First-principles data

Q: What does LAK on r2SCAN+rVV10 geometries give for P-substituted 2H-MoSe2 (P63/mmc, 1% of Se replaced, N_P = 3.2×10²⁰ cm⁻³) (neutral dopants periodically arranged in the layered bulk, cell fixed to the undoped r2SCAN+rVV10 one, spin-orbit interaction omitted) (remark: not checked against measurements)?
A: The magnetic moment per dopant is 0.20 μB, the magnetic moment on P is 0.02 μB and the magnetic moment on P's neighbors is 0.07 μB.